Calculated properties

Task: estimate the r2SCANh result for Zn3SeTe2 (I-4m2) (I-4m2 order).
Answer: theoretical bandgap energy 2.3 eV

As measured, ZnSnO3 (R3c) has a band gap of 3.4 eV.
Q: What does HSE06 give for rhombohedral ZnSnO3 (R3c)?
A: The theoretical bandgap energy is 2.7 eV.